Relaxed structures from a DFT study of Fe on Zn's site at the Se core of the 30° Shockley partial in ZnSe (F-43m)

They can include metastable forms and reference structures, such as a clean host or a free molecule. Learned potentials proposed many of the starting structures, and made any amorphous part.

The defect in the dipole's cell (FeSe288Zn287, charge +1, net moment 5 μB), relaxed in r2SCAN:
576
Lattice="21.4935 -19.6491 0.9503 20.2659 19.6491 -1.1305 0 0 16.0278" pbc="T T T"
Zn 27.234 10.251 -0.519
Se 27.232 12.681 -0.478
Se 15.677 6.097 -0.388
Se 22.66 6.132 -0.351
Zn 17.993 6.918 -0.35
Zn 24.952 6.974 -0.412
Se 17.982 9.377 -0.381
Se 24.933 9.413 -0.429
Zn 13.328 10.174 -0.445
Zn 20.297 10.204 -0.377
Se 13.355 12.65 -0.439
Se 20.312 12.659 -0.354
Zn 15.686 13.456 -0.365
Zn 22.627 13.493 -0.384
Zn 22.72 3.686 -0.27
Se 22.664 15.943 -0.314
Zn 18.075 16.756 -0.269
Se 25.248 -0.422 -0.07
Zn 20.612 0.407 -0.084
Zn 27.491 0.466 -0.094
Se 11.489 -0.576 0.008
Zn 13.705 0.372 -0.022
Se 23.121 -3.681 0.095
Zn 18.458 -2.869 0.091
Zn 25.428 -2.88 0.12
Se 16.171 -3.698 0.162
Se 30.206 -3.629 0.23
Se 13.925 -6.982 0.348
Zn 30.187 -6.132 0.321
Zn 11.588 -2.956 0.375
Zn 9.29 -6.189 0.543
Se 9.287 -3.769 0.617
Zn 32.557 -2.917 0.573
Se 37.232 -3.726 0.66
Zn 4.715 -2.864 0.76
Se 39.691 -0.431 0.808
Se 4.789 -0.411 0.874
Se 32.77 -0.42 0.855
Fe 9.519 0.321 0.912
Zn 37.412 0.411 0.857
Zn 2.521 0.434 0.952
Se 37.58 2.859 1.059
Zn 5.104 3.686 1.187
Zn 33.081 3.794 1.203
Se 9.821 2.75 1.298
Se 33.064 6.209 1.274
Zn 30.743 0.669 1.402
Zn 7.511 6.894 1.378
Se 30.752 3.034 1.452
Se 12.159 6.039 1.521
Zn 28.409 7.03 1.46
Se 28.405 9.454 1.473
Zn 26.085 13.503 1.541
Zn 12.221 3.548 1.576
Se 26.128 6.161 1.588
Zn 14.482 6.88 1.605
Se 14.49 9.355 1.567
Se 21.464 9.395 1.625
Zn 16.811 10.178 1.62
Zn 23.77 10.228 1.582
Se 16.838 12.643 1.638
Se 23.774 12.672 1.61
Se 16.945 2.844 1.713
Se 23.896 2.859 1.742
Zn 19.245 3.667 1.739
Zn 26.158 3.726 1.661
Se 19.18 6.12 1.659
Zn 21.484 6.945 1.65
Zn 19.161 13.472 1.655
Se 19.212 15.93 1.726
Zn 21.537 16.774 1.704
Se 21.788 -0.418 1.935
Se 28.709 -0.408 1.935
Zn 17.151 0.396 1.922
Zn 24.065 0.416 1.916
Se 14.882 -0.436 1.987
Se 24.245 -16.765 2.102
Zn 19.636 -15.945 2.133
Se 19.634 -3.683 2.104
Se 26.641 -3.673 2.145
Zn 21.932 -2.869 2.086
Se 19.699 -13.495 2.208
Se 26.654 -13.503 2.214
Zn 22.02 -12.669 2.185
Se 22.04 -10.214 2.209
Zn 24.359 -9.403 2.221
Se 17.388 -6.951 2.239
Se 24.355 -6.941 2.189
Zn 19.692 -6.132 2.183
Zn 26.674 -6.147 2.232
Zn 14.995 -2.879 2.158
Zn 28.963 -2.895 2.189
Zn 15.122 -12.648 2.296
Se 29.018 -10.269 2.304
Se 15.105 -10.217 2.338
Zn 17.415 -9.393 2.253
Se 31.354 -6.96 2.343
Zn 31.337 -9.449 2.392
Zn 12.762 -6.177 2.363
Se 12.736 -3.759 2.357
Zn 10.458 -9.394 2.49
Se 10.445 -6.97 2.542
Zn 33.69 -6.187 2.51
Se 33.736 -3.705 2.578
Zn 8.153 -2.896 2.625
Se 5.835 -3.708 2.744
Zn 36.089 -2.908 2.667
Se 8.233 -0.481 2.73
Se 36.235 -0.44 2.846
Zn 40.857 0.417 2.821
Zn 6.001 0.399 2.86
Zn 33.992 0.46 2.881
Se 1.381 -0.415 2.951
Zn 36.475 3.713 3.075
Se 6.273 2.845 3.182
Se 34.149 2.886 3.185
Zn 31.909 7.026 3.296
Zn 8.669 3.501 3.368
Se 8.676 6.019 3.377
Zn 29.553 3.829 3.471
Se 29.588 6.237 3.45
Zn 10.99 6.876 3.507
Se 11.004 9.362 3.457
Zn 27.238 10.262 3.489
Se 27.238 12.693 3.53
Se 13.433 2.795 3.623
Se 15.685 6.103 3.619
Zn 24.954 6.978 3.595
Se 17.987 9.382 3.626
Se 24.937 9.417 3.579
Zn 13.328 10.174 3.561
Zn 20.301 10.208 3.63
Se 13.355 12.65 3.567
Zn 15.686 13.457 3.641
Zn 22.631 13.499 3.624
Se 27.333 2.892 3.67
Zn 15.733 3.639 3.695
Zn 22.721 3.689 3.737
Se 22.662 6.135 3.656
Zn 17.998 6.923 3.656
Se 20.316 12.663 3.653
Se 22.673 15.95 3.694
Zn 18.077 16.756 3.738
Se 20.435 2.855 3.757
Se 11.421 -0.509 3.871
Se 18.328 -0.418 3.941
Se 25.249 -0.421 3.937
Zn 20.609 0.409 3.923
Zn 27.492 0.467 3.913
Zn 13.641 0.319 3.982
Se 20.767 -16.778 4.127
Zn 23.097 -15.944 4.109
Se 23.122 -3.68 4.102
Zn 18.455 -2.866 4.1
Zn 25.429 -2.879 4.127
Se 23.168 -13.488 4.184
Zn 18.562 -12.666 4.22
Zn 25.496 -12.676 4.21
Se 25.526 -10.212 4.227
Zn 20.881 -9.398 4.214
Se 20.864 -6.946 4.189
Se 27.865 -6.942 4.247
Zn 16.22 -6.131 4.245
Zn 23.174 -6.138 4.185
Se 16.166 -3.69 4.172
Se 30.206 -3.628 4.236
Se 16.246 -13.496 4.287
Se 18.568 -10.219 4.251
Zn 27.857 -9.422 4.288
Zn 30.188 -6.131 4.326
Zn 13.947 -9.404 4.353
Se 13.925 -6.975 4.361
Zn 11.572 -2.84 4.358
Se 11.626 -10.2 4.477
Zn 9.285 -6.127 4.561
Se 9.271 -3.705 4.634
Zn 32.557 -2.917 4.579
Se 37.234 -3.725 4.666
Zn 4.727 -2.857 4.77
Se 39.693 -0.431 4.813
Se 4.841 -0.402 4.877
Se 32.77 -0.42 4.862
Zn 37.414 0.411 4.863
Zn 2.56 0.428 4.955
Se 37.582 2.859 5.065
Zn 5.104 3.691 5.174
Zn 33.081 3.795 5.21
Se 33.065 6.21 5.281
Zn 7.51 6.914 5.346
Zn 30.743 0.671 5.409
Se 9.902 2.765 5.412
Se 30.753 3.035 5.459
Se 12.185 6.092 5.531
Zn 28.41 7.035 5.467
Se 28.407 9.46 5.481
Zn 26.092 13.519 5.547
Zn 12.211 3.617 5.574
Se 26.13 6.164 5.595
Zn 14.505 6.907 5.61
Se 14.501 9.376 5.574
Se 21.468 9.4 5.632
Zn 16.822 10.19 5.626
Zn 23.774 10.235 5.589
Se 16.844 12.653 5.645
Se 23.781 12.681 5.618
Se 16.949 2.851 5.722
Se 23.897 2.861 5.749
Zn 19.248 3.671 5.747
Zn 26.159 3.729 5.668
Se 19.184 6.124 5.667
Zn 21.487 6.95 5.657
Zn 19.166 13.478 5.662
Se 19.217 15.936 5.733
Zn 21.542 16.78 5.71
Zn 10.309 0.283 5.805
Se 21.787 -0.417 5.941
Se 28.71 -0.407 5.942
Zn 17.149 0.402 5.928
Zn 24.065 0.418 5.922
Se 14.879 -0.428 5.993
Se 24.25 -16.766 6.103
Zn 19.638 -15.946 6.138
Se 19.634 -3.682 6.11
Zn 21.932 -2.868 6.092
Se 19.7 -13.495 6.214
Se 26.655 -13.495 6.208
Zn 22.021 -12.668 6.191
Se 22.041 -10.213 6.215
Zn 24.361 -9.402 6.226
Se 17.389 -6.949 6.245
Se 24.356 -6.94 6.195
Zn 19.693 -6.131 6.19
Zn 26.675 -6.146 6.237
Se 26.641 -3.672 6.151
Zn 14.989 -2.868 6.173
Zn 28.963 -2.894 6.196
Zn 15.123 -12.647 6.303
Se 29.018 -10.254 6.297
Se 15.107 -10.217 6.344
Zn 17.417 -9.391 6.26
Se 31.356 -6.956 6.348
Se 12.718 -3.725 6.335
Zn 31.34 -9.445 6.396
Zn 12.756 -6.148 6.367
Zn 10.458 -9.382 6.493
Se 10.444 -6.955 6.543
Zn 33.692 -6.184 6.516
Se 33.737 -3.702 6.584
Zn 36.091 -2.907 6.673
Zn 8.158 -2.842 6.673
Se 5.846 -3.691 6.756
Zn 40.864 0.418 6.823
Se 1.391 -0.41 6.949
Se 8.222 -0.418 6.918
Se 36.237 -0.439 6.853
Zn 5.989 0.466 6.884
Zn 33.994 0.46 6.887
Zn 36.477 3.713 7.081
Se 6.27 2.902 7.18
Se 34.151 2.886 7.191
Zn 8.662 3.648 7.322
Zn 31.909 7.029 7.301
Se 8.663 6.12 7.373
Zn 29.553 3.83 7.478
Se 29.589 6.238 7.457
Zn 11 6.899 7.516
Se 11.009 9.383 7.467
Zn 27.24 10.267 7.496
Se 27.24 12.699 7.537
Se 13.446 2.836 7.624
Se 15.692 6.116 7.629
Zn 24.955 6.981 7.602
Se 17.991 9.388 7.633
Se 24.939 9.421 7.586
Zn 13.334 10.184 7.57
Zn 20.304 10.213 7.637
Se 13.359 12.659 7.575
Zn 15.69 13.462 7.649
Zn 22.634 13.503 7.63
Se 27.333 2.893 7.676
Zn 15.753 3.657 7.708
Zn 22.722 3.69 7.744
Se 22.664 6.137 7.663
Zn 18.005 6.93 7.665
Se 20.319 12.667 7.661
Se 22.675 15.954 7.703
Zn 18.08 16.759 7.744
Se 20.437 2.857 7.765
Se 18.329 -0.417 7.947
Se 25.248 -0.421 7.944
Zn 20.61 0.41 7.93
Zn 27.491 0.468 7.92
Se 11.473 -0.458 7.952
Zn 13.719 0.402 7.993
Se 20.769 -16.778 8.131
Zn 23.099 -15.943 8.109
Se 23.122 -3.68 8.109
Zn 18.454 -2.864 8.105
Zn 25.43 -2.879 8.134
Se 23.171 -13.487 8.188
Zn 18.564 -12.665 8.226
Zn 25.501 -12.675 8.21
Se 25.528 -10.21 8.232
Zn 20.883 -9.398 8.221
Se 20.865 -6.946 8.196
Zn 16.22 -6.131 8.25
Zn 23.175 -6.138 8.192
Se 16.166 -3.69 8.175
Se 30.207 -3.626 8.242
Se 16.247 -13.496 8.293
Se 18.569 -10.218 8.257
Zn 27.858 -9.419 8.289
Se 27.866 -6.939 8.252
Zn 30.189 -6.129 8.332
Zn 11.562 -2.863 8.342
Zn 13.946 -9.398 8.355
Se 13.923 -6.969 8.356
Se 11.626 -10.196 8.479
Zn 9.292 -6.137 8.569
Zn 32.558 -2.916 8.585
Se 9.277 -3.71 8.652
Se 37.237 -3.721 8.674
Zn 4.726 -2.843 8.774
Se 39.699 -0.428 8.817
Se 4.822 -0.387 8.885
Se 32.77 -0.419 8.868
Zn 37.418 0.412 8.869
Zn 9.443 0.348 9.042
Zn 2.544 0.435 8.966
Se 37.583 2.86 9.072
Zn 5.092 3.705 9.176
Zn 33.082 3.795 9.215
Se 9.806 2.808 9.345
Se 33.066 6.21 9.284
Zn 30.743 0.671 9.415
Zn 7.497 6.943 9.363
Se 30.753 3.035 9.464
Se 12.164 6.057 9.536
Zn 28.41 7.035 9.474
Se 28.407 9.459 9.487
Zn 12.176 3.559 9.578
Se 26.13 6.164 9.602
Zn 14.484 6.89 9.618
Se 14.495 9.365 9.581
Se 21.468 9.4 9.639
Zn 16.816 10.184 9.633
Zn 23.775 10.236 9.596
Se 23.781 12.681 9.625
Zn 26.09 13.521 9.553
Se 16.953 2.85 9.732
Zn 26.158 3.729 9.675
Se 19.185 6.125 9.676
Zn 21.488 6.95 9.665
Se 16.842 12.649 9.652
Zn 19.164 13.477 9.669
Se 19.216 15.935 9.74
Zn 21.54 16.779 9.718
Se 23.897 2.86 9.757
Zn 19.25 3.671 9.756
Se 21.787 -0.418 9.948
Se 28.71 -0.407 9.948
Zn 17.149 0.399 9.934
Zn 24.065 0.417 9.93
Se 14.878 -0.423 10.006
Se 24.241 -16.76 10.11
Zn 19.639 -15.945 10.143
Se 19.633 -3.682 10.116
Zn 21.931 -2.869 10.099
Se 19.702 -13.495 10.221
Se 26.65 -13.483 10.219
Zn 22.024 -12.67 10.196
Se 22.044 -10.214 10.222
Zn 24.363 -9.403 10.233
Se 24.357 -6.941 10.202
Zn 19.693 -6.131 10.196
Zn 26.676 -6.147 10.244
Se 26.642 -3.673 10.158
Zn 14.981 -2.869 10.169
Zn 28.964 -2.894 10.203
Zn 15.124 -12.645 10.308
Se 15.107 -10.214 10.347
Se 29.014 -10.231 10.309
Zn 17.417 -9.391 10.266
Se 17.388 -6.949 10.25
Se 12.712 -3.723 10.335
Zn 31.341 -9.435 10.405
Se 31.356 -6.948 10.357
Zn 12.76 -6.142 10.362
Zn 10.46 -9.387 10.499
Se 10.45 -6.961 10.55
Zn 33.693 -6.18 10.524
Se 33.738 -3.699 10.592
Zn 8.164 -2.853 10.689
Zn 36.091 -2.905 10.68
Se 5.846 -3.688 10.761
Zn 40.861 0.418 10.833
Se 36.237 -0.437 10.858
Zn 5.955 0.44 10.911
Zn 33.993 0.461 10.893
Se 1.387 -0.41 10.963
Se 8.196 -0.422 10.955
Zn 36.477 3.714 11.088
Se 6.237 2.887 11.187
Se 34.15 2.887 11.198
Zn 8.612 3.64 11.309
Zn 31.91 7.022 11.306
Se 8.652 6.115 11.377
Zn 29.553 3.828 11.484
Se 29.589 6.236 11.463
Zn 10.993 6.892 11.515
Se 11.006 9.377 11.473
Zn 27.237 10.26 11.503
Se 27.236 12.692 11.542
Se 13.427 2.806 11.623
Se 15.683 6.105 11.633
Zn 24.953 6.978 11.609
Se 17.986 9.382 11.64
Se 24.936 9.418 11.593
Zn 13.331 10.18 11.576
Zn 20.3 10.209 11.644
Se 13.357 12.655 11.582
Zn 22.631 13.499 11.637
Se 27.333 2.891 11.683
Zn 15.731 3.643 11.708
Se 22.662 6.134 11.671
Zn 17.997 6.924 11.67
Se 20.316 12.663 11.668
Zn 15.688 13.459 11.655
Se 22.671 15.951 11.71
Se 20.436 2.854 11.773
Zn 22.721 3.688 11.752
Zn 18.075 16.758 11.751
Se 11.486 -0.554 11.905
Zn 20.608 0.407 11.937
Zn 27.492 0.467 11.927
Se 18.326 -0.419 11.955
Se 25.249 -0.423 11.951
Zn 13.662 0.361 12.015
Se 20.766 -16.777 12.14
Zn 23.094 -15.941 12.118
Se 23.123 -3.681 12.115
Zn 18.451 -2.867 12.111
Zn 25.43 -2.881 12.141
Se 23.169 -13.486 12.198
Zn 18.565 -12.666 12.232
Zn 25.498 -12.672 12.223
Se 25.527 -10.209 12.243
Zn 20.883 -9.4 12.227
Se 20.865 -6.947 12.202
Zn 23.176 -6.14 12.199
Se 16.161 -3.69 12.177
Se 16.247 -13.495 12.298
Se 18.569 -10.219 12.263
Zn 27.855 -9.414 12.306
Se 27.865 -6.936 12.264
Zn 16.219 -6.131 12.255
Zn 30.189 -6.128 12.342
Se 30.207 -3.625 12.251
Zn 13.946 -9.4 12.359
Se 13.921 -6.97 12.358
Zn 11.584 -2.872 12.395
Se 11.628 -10.204 12.482
Zn 9.288 -6.153 12.573
Zn 32.558 -2.915 12.593
Se 9.286 -3.728 12.658
Se 37.233 -3.724 12.68
Zn 4.723 -2.854 12.782
Se 39.691 -0.429 12.823
Se 4.813 -0.398 12.917
Se 32.771 -0.419 12.876
Zn 37.412 0.413 12.876
Zn 2.535 0.433 12.984
Zn 9.575 0.367 12.977
Se 37.581 2.86 13.08
Zn 5.08 3.699 13.188
Zn 33.081 3.794 13.223
Se 9.807 2.82 13.323
Se 33.064 6.209 13.293
Zn 30.743 0.67 13.423
Zn 7.497 6.929 13.376
Se 30.753 3.034 13.472
Se 12.164 6.059 13.539
Zn 28.409 7.028 13.48
Se 28.405 9.452 13.492
Zn 12.174 3.569 13.564
Se 26.128 6.16 13.608
Zn 14.485 6.888 13.623
Se 14.493 9.361 13.587
Se 21.465 9.397 13.646
Zn 16.813 10.181 13.64
Zn 23.772 10.233 13.602
Se 23.781 12.68 13.632
Zn 26.093 13.517 13.56
Se 16.944 2.844 13.734
Zn 26.158 3.725 13.682
Se 19.179 6.121 13.681
Zn 21.484 6.947 13.671
Se 16.839 12.646 13.659
Zn 19.161 13.473 13.675
Se 19.21 15.931 13.746
Zn 21.533 16.775 13.725
Se 23.897 2.858 13.763
Zn 19.244 3.667 13.761
Zn 17.151 0.396 13.947
Zn 24.065 0.415 13.936
Se 14.881 -0.439 14.013
Se 21.787 -0.419 13.954
Se 28.71 -0.408 13.956
Se 24.232 -16.763 14.121
Se 19.632 -3.684 14.121
Zn 21.931 -2.87 14.105
Zn 19.638 -15.945 14.153
Se 19.701 -13.495 14.229
Se 26.648 -13.49 14.23
Zn 22.022 -12.669 14.206
Se 22.042 -10.214 14.231
Zn 24.362 -9.405 14.244
Se 24.356 -6.942 14.212
Zn 19.692 -6.133 14.202
Se 26.641 -3.674 14.167
Zn 14.994 -2.881 14.186
Zn 28.963 -2.895 14.211
Zn 15.123 -12.647 14.314
Se 29.014 -10.243 14.321
Zn 17.416 -9.393 14.272
Se 17.387 -6.951 14.255
Zn 26.675 -6.148 14.257
Se 15.105 -10.216 14.353
Zn 31.34 -9.444 14.413
Se 31.355 -6.955 14.365
Zn 12.766 -6.176 14.379
Se 12.731 -3.756 14.363
Zn 10.461 -9.406 14.503
Se 10.452 -6.982 14.549
Zn 33.691 -6.184 14.531
Se 33.736 -3.703 14.599
Zn 8.177 -2.88 14.685
Zn 36.09 -2.907 14.688
Se 5.852 -3.688 14.768
Zn 40.847 0.419 14.84
Se 8.245 -0.412 14.887
Se 36.236 -0.439 14.866
Zn 5.968 0.431 14.933
Zn 33.993 0.46 14.902
Se 1.369 -0.414 14.969
Zn 36.475 3.714 15.096
Se 6.24 2.876 15.194
Se 34.149 2.886 15.206
Zn 8.611 3.617 15.302
Zn 31.909 7.022 15.316
Se 8.658 6.088 15.391
Zn 29.553 3.827 15.492
Se 29.588 6.234 15.471
Zn 10.995 6.88 15.525
Se 11.004 9.366 15.481
Se 13.418 2.799 15.622
Se 27.333 2.89 15.691
Zn 15.734 3.635 15.715
Se 20.434 2.853 15.778
Se 18.332 -0.422 15.963
Se 20.765 -16.777 16.149
Zn 23.095 -15.942 16.133
Se 23.169 -13.487 16.207
Zn 18.562 -12.665 16.24
Zn 25.5 -12.68 16.237
Zn 20.88 -9.399 16.234
Se 20.862 -6.946 16.209
Zn 23.173 -6.138 16.206
Se 16.245 -13.495 16.306
Se 18.566 -10.218 16.271
Se 25.527 -10.215 16.253
Zn 27.858 -9.428 16.32
Se 27.865 -6.946 16.273
Zn 16.221 -6.139 16.265
Zn 13.946 -9.41 16.371
Se 11.625 -10.204 16.496
